Within r2SCAN+D3(BJ), beta-SeO2 in Pmc21 is found to have a calculated band gap of 4.16 eV.